Computed values

When 2 ML of pseudomorphic Rh on Ir(111) is calculated with r²SCAN+rVV10 (remark: the program warned about an electronic state; the slab's magnetism may be an artefact; the added element's arrangement is assumed), the work function is 5.21 eV. When a substitutional Sb dopant (Sb_C) in cubic diamond (carbon) (global-minimum configuration found for each charge state) is calculated with DFT (r2SCAN), the Ω_rel at q = 0 is 18.0 Å³, the slope of the defect formation energy versus biaxial strain in the (001) plane (tensile positive) for charge state 0 is -906 meV/%, the lowest slope of formation energy vs. tensile strain among defect orientations, uniaxial stress along [110], charge 0 is -506 meV/% and the maximum ∂E_form/∂ε over orientations, uniaxial tension along [110] with lateral relaxation, charge state 0 is -388 meV/%. We ran ωB97M-V//ωB97X-D3(BJ) on the SO2F⁻ + F dissociation channel of electron attachment to an isolated SO2F2 molecule (remark: not checked against measurements) and found that its thermodynamic threshold energy at 0 K is 0.62 eV. We ran harmonic transition-state theory on optB88-vdW//rev-vdW-DF2 on CCHC(C)CH(C)O(ads) → CCHC(C)CHO(ads) + C(ads) on Ru(10-11) (remark: the same calculation in rev-vdW-DF2 missed its lab check on barriers) and found that its log10 of the forward rate coefficient in s⁻¹ at 200 °C is 8.7, its log10 of the forward rate coefficient in s⁻¹ at 300 °C is 9.5, its log10 of the forward rate coefficient in s⁻¹ at 400 °C is 10.1 and its log10 of the reverse reaction rate per site in s⁻¹ at unit coverages and 300 °C is -0.8. We ran harmonic transition-state theory on optB88-vdW//rev-vdW-DF2 on TiN(100), N/Ti-terminated: cyclo[CH2CH2CH2CH2CHCH]* → cyclo[CH2CH2CH2CHCHCH]* + H* (remark: the same calculation in rev-vdW-DF2 missed its lab check on barriers) and found that its log10 of the forward rate coefficient in s⁻¹ at 200 °C is -0.3, its log10 of the forward rate coefficient in s⁻¹ at 300 °C is 1.8, its log10 of the forward rate coefficient in s⁻¹ at 400 °C is 3.4, its log10 of the reverse reaction rate per site in s⁻¹ at unit coverages and 300 °C is 5.6 and its log10 of the reactive uptake coefficient per gas-surface collision at T = 300 °C is -7.9. When the ligand transfer F* + SiCl4 → Cl* + SiFCl3, which hands Cl to a top Si atom (originally bonded to 3 N and 1 F) on (0001)-oriented β-Si3N4 with a mixed surface termination of F (6.0 per nm²) and NH (6.0 per nm²) (1.50 nm² supercell) is calculated with transition-state theory on HSE06-D3(BJ)//r²SCAN+rVV10 (remark: r2SCAN+rVV10 missed its lab check on barriers), the log10 of the gas-surface reaction rate per open site in s⁻¹ at 1 Torr and 150 °C, gas phase as the initial state is -22.8, the log10 of the gas-surface reaction rate per open site in s⁻¹ at 1 Torr and 250 °C, gas phase as the initial state is -18.2, the log10 of the gas-surface reaction rate per open site in s⁻¹ at 1 Torr and 350 °C, gas phase as the initial state is -15.1, the log10 k (k in s⁻¹) at 150 °C, starting from the adsorbed state is -16.7, the log10 k (k in s⁻¹) at 250 °C, starting from the adsorbed state is -11.3 and the log10 k (k in s⁻¹) at 350 °C, starting from the adsorbed state is -7.6. We ran ωB97M-V//ωB97X-D3(BJ) on the gas-phase dissociative ionization e⁻ + InMe(NH3) → InMe⁺ + NH3 + 2 e⁻ (remark: not checked against measurements) and found that its thermodynamic threshold energy at 0 K is 7.73 eV. We ran DFT (r2SCAN) on an O atom (bonded to 1 In, 1 Ga and 1 Zn; 2.80 Å from the defect) at an O vacancy (charge 0; the missing O was bonded to 1 Ga and 3 Zn; nearest metals Ga at 1.4 Å, Zn at 1.7 Å, Zn at 2.0 Å, Zn at 2.2 Å and In at 2.9 Å) in amorphous In-Ga-Zn oxide (In:Ga:Zn = 1:1:2) (remark: not checked against measurements; a learned potential made the glass; with the core hole its sign may differ) and found that its initial-state oxygen 1s core-electron binding energy minus its mean value in the film without defects is -0.24 eV and its initial-state O 1s core-level shift (CLS) from the same atom's binding energy in the pristine structure is 0.06 eV. When dissociation of adsorbed PF2 into PF* and F* on Si-terminated t-MoSi2(112) (tetragonal) is calculated with RPBE//rev-vdW-DF2, the intrinsic activation energy of the surface step, from the adsorbed reactant is 0.86 eV. We ran DFT (r2SCAN) on N on O's site in amorphous In-Zn oxide (In:Zn = 1:3) (at an O site originally bonded to Zn at 1.96 Å, Zn at 1.96 Å, Zn at 2.00 Å, Zn at 2.05 Å) (remark: a learned potential made the glass; not checked against measurements, and a related check on crystals missed; a single hole may be bound too weakly; one site in one model) and found that its (0/-1) level's depth below the conduction band minimum is 0.41 eV and its (0/-1) level relative to the valence band maximum is 0.60 eV. When a Ga atom (neighbours O at 1.83, 1.85 and 1.93 Å; nearest metal Ga at 2.89 Å; 1.81 Å from the defect) with the most spin in its sphere at an O vacancy holding one H (charge 0; as H on metal; the missing O was bonded to 1 In and 2 Ga; nearest metals Ga at 1.8 Å, Ga at 1.9 Å, In at 2.2 Å, Ga at 3.5 Å and Ga at 3.8 Å) in amorphous In-Ga-Zn-O (In:Ga:Zn = 2:3:1) is calculated with HSE06 on r²SCAN geometries (remark: a learned potential made the glass; this form is never the stable one in HSE06), the site-projected s spin magnetisation (PAW sphere) is 0.078 electrons, the p contribution to the atom's net spin in its projector augmented-wave (PAW) sphere is 0.091 electrons and the d spin density integrated over the atom's PAW sphere is 0.011 electrons. We ran ωB97M-V//ωB97X-D3(BJ) on the gas-phase abstraction MoH2Cp2 + OH → MoHCp2 + H2O (remark: this method missed its lab check on transition metals' reaction enthalpies) and found that its Δ_rH(298 K) is -213.0 kJ mol⁻¹, its reaction free energy ΔG at 100 °C and 1 bar is -218.6 kJ mol⁻¹, its reaction free energy ΔG at 200 °C and 1 bar is -219.7 kJ mol⁻¹, its reaction free energy ΔG at 300 °C and 1 bar is -220.8 kJ mol⁻¹ and its reaction free energy ΔG at 400 °C and 1 bar is -221.7 kJ mol⁻¹. We ran DFT (LDA) on HfO2 with the monoclinic P21/c structure, Ga acceptors on 18.8% of the cation sublattice, O-site vacancies (4.69%) providing charge compensation (0 GPa, Hf26Ga6O61 quasirandom supercell, single configuration) (remark: not checked against measurements) and found that its mean optical dielectric constant is 4.78. We ran r²SCAN-D4//ωB97X-D3(BJ) on the gas-phase DI channel e⁻ + VOCl → 2e⁻ + VO⁺ + Cl (remark: not checked against measurements) and found that its thermodynamic threshold energy at 0 K is 11.88 eV. When ZB GaN containing 16.7% boron (cation basis) (0 GPa, Ga40B8N48 quasirandom supercell, single configuration) is calculated with HSE06 on r²SCAN+rVV10 geometries (remark: not checked against measurements), the highest occupied level relative to that of the wurtzite phase, aligned at the anions is -0.18 eV and the ΔE_c relative to wurtzite (anion-aligned) is -0.14 eV. When the gas-phase dissociative electron attachment e⁻ + Te(SiMe3)2 → Te(SiMe3)⁻ + SiMe3 is calculated with r²SCAN-D4//ωB97X-D3(BJ) (remark: not checked against measurements), the thermodynamic threshold energy at 0 K is 0.64 eV. We ran DFT (LDA) on wurtzite GaN with Mg on 4.17% of the cation sites and Hf on 4.17% of the cation sites (stress-free, one quasi-random Ga44Mg2Hf2N48 cell, uniform polarization reversal through the layered hexagonal structure) (remark: not checked against measurements) and found that its transition-state energy for polarization switching, relative to the initial polar state is 411.3 meV per formula unit, its total energy change on polarization reversal with the dopant configuration frozen is 1.0 meV per formula unit and its spontaneous polarisation along c, taken as half the switched charge is 133.5 μC/cm². We ran scalar-relativistic r²SCAN on a pair of neutral Al and Pd atoms in vacuum (putative electronic ground state) and found that its excitation energy from the lowest to the next electron configuration found at 1.1 Å is 0.25 eV, its excitation energy from the lowest to the next electron configuration found at 1.2 Å is 0.49 eV, its excitation energy from the lowest to the next electron configuration found at 1.3 Å is 0.71 eV and its excitation energy from the lowest to the next electron configuration found at 1.4 Å is 0.91 eV. When the reaction BC* → B* + C* on Si-terminated C54-TiSi2(111) is calculated with harmonic transition-state theory on rev-vdW-DF2 (remark: this method missed its lab check on barriers; the surface itself rearranges; the saddle has no imaginary mode on a rigid slab), the log10 of the reverse reaction rate per site in s⁻¹ at unit coverages and 300 °C is 2.2. We ran r²SCAN+rVV10 on the etch step *PtF + *F → PtF2(g) (the Pt is an adatom, and takes F from the terrace) on Pt(111) whose terrace holds 0.9 F atoms per nm² (1.07 nm² supercell) (remark: its electronic state is in doubt; the open-shell product is less sure) and found that its zero-point correction to the reaction energy to the separated products is 0.00 eV. We ran HSE06 on r²SCAN geometries on an O atom (bonded to 1 In and 2 Ga; 2.87 Å from the defect) at an O vacancy holding one H (charge +1; as H on metal; the missing O was bonded to 2 In and 1 Ga; nearest metals Ga at 1.9 Å, In at 2.1 Å, In at 2.5 Å, Ga at 3.3 Å and In at 3.7 Å) in a-InGaZnO4 at a low density of 4.75 g/cm³ (remark: such values missed their lab check; a learned potential made the glass) and found that its ¹⁷O C_Q is 5.91 MHz. When calcium-doped HfO2 in the polar Pca2_1 phase, Ca on 3.12% of cation sites with compensating V_O on 1.56% of O sites ((111) film, biaxial strain ε = -2%, one Hf31CaO63 quasirandom cell, lowest-lying unconstrained +P to −P path found, 32 f.u.) is calculated with r²SCAN+rVV10 (remark: not checked against measurements), the transition-state energy for polarization switching, relative to the initial polar state is 29.3 meV per formula unit. We ran transition-state theory on PBEsol on a single Ru adatom on two layers of pseudomorphic Ni on Cu(111) (remark: not checked against measurements; the added element's arrangement is assumed) and found that its rate constant k_hop(25 °C) per path, easiest direction is 2.9e+10 s⁻¹ and its rate constant k_hop(100 °C) per path, easiest direction is 7.2e+10 s⁻¹. When gaseous GaMe(nBu) (name: butyl(methyl)gallium) is calculated with binary-encounter-Bethe (BEB) theory on Hartree-Fock orbitals with an ωB97M-V threshold (remark: not checked against measurements), the electron collisional ionisation rate coefficient in a Maxwellian plasma with kT_e = 2 eV is 9.2e-16 m³/s, the electron collisional ionisation rate coefficient in a Maxwellian plasma with kT_e = 3 eV is 5e-15 m³/s, the electron collisional ionisation rate coefficient in a Maxwellian plasma with kT_e = 5 eV is 2.6e-14 m³/s and the electron collisional ionisation rate coefficient in a Maxwellian plasma with kT_e = 10 eV is 1.2e-13 m³/s.